Computed values

When the point defect Feᵢ in α-quartz silica in P3₂21, trigonal (lowest-energy configuration for each charge state) is calculated with HSE06 (remark: the supercell may bias an open shell's anisotropy; not checked against measurements), the lowest eigenvalue of the elastic dipole tensor in charge state +2, with the Fermi level at the VBM (positive for lattice expansion) is -2.3 eV, the P_2 (principal elastic dipole components ordered P_1 ≤ P_2 ≤ P_3, positive = expansive), q = +2, E_F = E_VBM is -0.9 eV and the maximum eigenvalue of the elastic dipole tensor P_ij for q = +2 and E_F = E_VBM (positive = expansive) is 4.1 eV.
We ran r2SCAN on O interstitial in amorphous InGaZnO₄ (peroxo site, q = 0 geometry: d(O–Ga) = 1.91 Å, d(O–In) = 2.13 Å, d(O′–In) = 2.19 and 2.33 Å, E_F = E_C, vs. ½O₂) (remark: a learned potential made the glass; not checked against measurements, and a related check on crystals missed; one site in one model; includes a lasting rearrangement of the glass) and found that its E_form, charge state -2 is -0.86 eV.
When AlMe3 adsorbed on amorphous HfO2 with 6.7 F per nm² (0.84 intact molecules per nm²) is calculated with rev-vdW-DF2//r2SCAN+rVV10 (remark: not checked against measurements; one small patch, and a learned potential made the glass; counts from the monomer, though the vapour can be largely dimers; the surface is metastable, as it has a lower form), the adsorption energy (negative if bound) is -1.38 eV.
We ran HSE06 on r2SCAN geometries on an O atom (bonded to 2 In and 1 Ga; 2.90 Å from the defect) at interstitial H (charge -1; as H on metal; nearest metals Ga at 1.5 Å, Ga at 2.5 Å, In at 2.6 Å, In at 3.0 Å and In at 3.1 Å) in non-crystalline In–Ga–Zn oxide with [In]:[Ga]:[Zn] = 2:2:1 (remark: such values missed their lab check; a learned potential made the glass; usually not the lowest form at this charge; includes a lasting rearrangement of the glass) and found that its ¹⁷O NMR quadrupolar coupling parameter C_Q is 5.37 MHz.
When the point defect Wᵢ in FeSi-type ruthenium monosilicide is calculated with r2SCAN with HSE06 band edges (remark: a lower state may be missing; a further charge may be stable; a charge may not be stable; this method missed its lab check), the upper limit of the stable charge-state range is 4 e and the lowest stable charge state is 2 e.
When the aqueous GeCl(OH)₂-OGeH₃ + HF reaction (Ge–O cleavage, GeO₂ cluster model) (3 additional explicit H₂O, etchant at 1 mol L⁻¹, associative reaction path) is calculated with ωB97M-V/SMD//B3LYP-D4 (remark: this method missed its lab check), the ΔG of the product complex vs. separated reactants (25 °C) is 8.7 kJ mol⁻¹.
When the O interstitial at the 48.9° asymmetric Σ51 (1 4̄ 0)/(1̄0 2̄ 7) grain boundary in bcc Mo (site ranked 89 of 121 by stability with a machine-learned interatomic potential (1 = most stable), 0.81 solute atoms/nm²) is calculated with LAK + Landauer transport (remark: the same calculation in r2SCAN missed its lab check on pure metals' clean boundaries), the excess specific resistance relative to the clean boundary is 0.030 fΩ m², the area-specific resistance is 1.10 fΩ m², the average probability that an electron coming from the (1 4̄ 0) grain is reflected is 57.2 %, the average probability that an electron coming from the (1̄0 2̄ 7) grain is reflected is 55.1 % and the area-normalized Landauer conductance is 0.5122 ×10¹⁵ S/m².
We ran r2SCAN+rVV10//rev-vdW-DF2 on the reaction Al(CH3CH(CH2)CH3)3Br* + TiBr3* → Al(CH3CH(CH2)CH3)2Br* + Ti(CH3CH(CH2)CH3)Br3* on Al-terminated γ-TiAl(110) (remark: the same calculation in rev-vdW-DF2 missed its lab check; the energy of spin polarization is rev-vdW-DF2's; the slab's lower magnetic state isn't used) and found that its transition-state energy relative to the separately adsorbed reactants is 0.77 eV.
When an unsupported 8-cation-layer (011) slab cleaved from ferroelectric o-ZrO₂ (Pca21) (polar axis along c, under +1.5% biaxial strain, 1 OH⁻ adsorbed on the positive surface and 1 H⁺ on the negative surface per 39 Å² cell) is calculated with HSE06 on r2SCAN+rVV10 geometries (remark: not checked against measurements; sensitive to the arrangement of H; the k-mesh can miss a band edge), the ionisation energy E_I on the P+ side is 7.71 eV, the ionization potential (IP) of the negative polar face is 6.14 eV, the E_vac − E_CBM at the positive polar face is 3.10 eV, the electron affinity (EA) on the face with negative polarisation charge is 1.52 eV and the calculated VBM–CBM gap (counting any surface states) is 4.61 eV.
When the reaction CCN* → CN* + C* on Rh(211) is calculated with rev-vdW-DF2, the d(C–C) at the saddle point for the bond being cleaved is 1.98 Å, the ν_imag of the transition state (magnitude, slab frozen) is 276 cm⁻¹, the net Bader charge on the adsorbate in the activated complex is -0.98 e and the ZPE(TS) − ZPE(reactant state) is -0.05 eV.
We ran transition-state theory on rev-vdW-DF2//r2SCAN+rVV10 on dimethylbis(methylcyclopentadienyl)hafnium adsorbed on clean Pt(111) surface (slab cell with a surface area of 1.07 nm²) (remark: this method missed its lab check on desorption; a lower, reacted state exists; its electronic state is in doubt) and found that its Arrhenius activation energy of molecular desorption at 250 °C is 1.66 eV, its decadic logarithm of the molecular desorption rate constant in s⁻¹ at 150 °C is 0.0, its decadic logarithm of the molecular desorption rate constant in s⁻¹ at 250 °C is 3.8, its decadic logarithm of the molecular desorption rate constant in s⁻¹ at 350 °C is 6.3 and its decadic logarithm of the molecular desorption rate constant in s⁻¹ at 450 °C is 8.2.
We ran harmonic transition-state theory on r2SCAN+rVV10//rev-vdW-DF2 on the reaction Si(CH3)2(OC(CF3)(CHC(CF3)(O)))* → hfac* + Si(CH3)2* on Ru(0001) (hfac: hexafluoroacetylacetonate) (remark: the same calculation in rev-vdW-DF2 missed its lab check on barriers) and found that its log10 of the forward rate constant in s⁻¹ at 200 °C is 8.7, its log10 of the forward rate constant in s⁻¹ at 300 °C is 9.6, its log10 of the forward rate constant in s⁻¹ at 400 °C is 10.1 and its log10 of the backward rate constant in site⁻¹ s⁻¹ at 300 °C and unit coverages is 8.7.
When SnO₂:Si (P42/mnm, 6.25% of the Sn sublattice, [Si] = 1.7×10²¹ cm⁻³) (neutral dopants in a periodic supercell, undoped r2SCAN lattice parameters, without SOC) is calculated with TASK on r2SCAN geometries (remark: not checked against measurements), the VBM shift upon doping, with host-core alignment is 0.212 eV, the spectral weight retained by the valence band edge is 86 %, the Si contribution to the valence band maximum is 0.0 %, the shift of the conduction band minimum on doping, referenced to the host atomic cores is -0.063 eV, the unfolded spectral weight of the conduction band minimum is 99 % and the Si contribution to the conduction band minimum is 1.9 %.
When the aqueous cleavage of the Si-N bond of Si(OH)2-NH in the ring Si(OH)2NH(SiH2NH)3 (a cluster model of silicon nitride) by F⁻ (3 additional explicit H₂O, etchant at 1 mol L⁻¹, associative reaction path) is calculated with r2SCAN-D4/SMD//B3LYP-D4 (remark: this method missed its lab check; ωB97M-V's Si-N barriers are far below those from measured etch rates), the Δ‡G at 25 °C (greatest increase from the reactants or any preceding local minimum) is 60.8 kJ mol⁻¹ and the log10 of the per-bond transition state theory rate in s⁻¹ at 25 °C in 1 M etchant is 2.1.
We ran PBEsol on the band of the antisymmetric deformation of CH3 bonded to N (mixed with the antisymmetric deformation of CH3 bonded to Si; 4 modes per cell) at the reacting site after the step SiMe3(NMe2) → SiMe3* + NMe2* on bare α-Al2O3(0001) (1.4 nm² cell) (remark: such values missed their lab check in r2SCAN+rVV10; the product may have lower forms) and found that its intensity-weighted band centre (harmonic) is 1413 cm⁻¹.
When Al(CH3CH(CH2)CH3)2(dmap) adsorbed on Al/Ni-terminated NiAl(110) (dmap: 1-dimethylamino-2-propoxide) is calculated with rev-vdW-DF2 (remark: this method missed its lab check), the adsorption energy E_ads (negative = bound) is -1.83 eV and the formation energy (reference states: Al(s), CH₄(g), H₂O(g), NH₃(g), H₂(g)) is 6.25 eV.
When the etch step *Sr + *OH + HCl(g) → *Sr-Cl + H2O(g) (HCl turning OH into H2O, with its Cl going to Sr; once the site has reacted with 1 HCl) on tetragonal SrTiO₃(001) (clean, SrO-terminated) (A = 1.21 nm² per surface cell) is calculated with r2SCAN+rVV10 (remark: not checked against measurements; a barrierless path may exist; a higher saddle may lie on the way; the saddle covers only a later part of the step; the saddle covers only part of the step), the reverse barrier from the adsorbed products is 1.57 eV.
When the reaction N-H* + Si2Cl6 → N-Si(SiCl3)Cl2* + HCl on amorphous Si3N4 with 4.3 NH2 and 4.3 NH per nm² (1.16 nm² cell) is calculated with ωB97M-V//r2SCAN+rVV10 (remark: not checked against measurements; its edge-sharing tetrahedra may be unusually reactive; one patch of a glass that a learned potential made; the adsorbed by-product has given its proton to another atom; the slab has a lower form), the adsorbed-product state energy with respect to the isolated reactants is -1.35 eV and the by-product desorption energy is 0.88 eV.
When a 3-atom Cu cluster on Si(100)-(2×1), with one Cl on each dimer atom (lowest form found, unreacted with the surface) is calculated with rev-vdW-DF2 (remark: the same calculation in r2SCAN+rVV10 missed its lab check; an atom lies within the surface; rests on an intact structure that is metastable against reacting with the surface; the flat form isn't level), the energy released per atom when isolated adatoms aggregate into the cluster (positive if exothermic) is 0.55 eV, the detachment energy of one atom to an isolated adatom is 0.85 eV, the E_f/atom, referenced to the bulk metal is 1.29 eV and the binding energy per atom relative to free atoms (positive = bound) is 2.30 eV.
We ran ωB97M(2)//PBE0-D3(BJ) on the gas-phase reaction Al(tBu)3 → AlH(tBu)2 + Me2C=CH2 (remark: the same calculation in ωB97M-V missed its lab check) and found that its single-step barrier height in enthalpy at 298 K is 130.5 kJ mol⁻¹.
We ran CCSD(T)//ωB97X-D3(BJ) on dissociative electron attachment to gas-phase GaHF yielding F⁻ and GaH (remark: not checked against measurements) and found that its reaction threshold energy from thermochemistry at 0 K is 0.65 eV.